InGaZnO4 in a low-density amorphous state at 4.75 g/cm³, In atom (neighbours O at 2.08, 2.12, 2.25 and 2.32 Å; nearest metal Ga at 2.95 Å; 1.89 Å from the defect) with the most spin in its sphere at an O vacancy (charge +1; the missing O was bonded to 1 In and 2 Zn; nearest metals In at 1.9 Å, Zn at 2.4 Å, Zn at 2.7 Å, Ga at 3.2 Å and Ga at 3.4 Å) by r2SCAN meta-GGA (remark: a learned potential made the glass; this form is never the stable one in HSE06) -> s contribution to the local spin moment in the PAW sphere 0.146 electrons, p-projected spin density integrated over the atomic PAW sphere 0.082 electrons, local d spin magnetization in the PAW sphere 0.004 electrons